{"compound": "anti-Ruddlesden-Popper Ca4Sb2O", "system": "substitutional Li impurity at the Ca site, site 4c at 0 0.5 0, in the growth that favours it most", "method": "r2SCAN+rVV10 with HSE06 band edges", "E_form at the VBM (q = 0) [eV]": 0.82, "E_form at the VBM (q = -1) [eV]": 0.83}
{"compound": "monoclinic ZrO2", "system": "complex of a substitutional Mg impurity at the Zr site and a substitutional Ti impurity at the Zr site", "method": "DFT-HSE06", "remark": "the host may rearrange around Mg_Zr–Ti_Zr(+2); the host may rearrange around Mg_Zr(+1)", "pairing energy (> 0 is attractive) for Mg_Zr⁺ + Ti_Zr⁺ ⇌ (Mg_Zr-Ti_Zr)²⁺ [eV]": -0.22}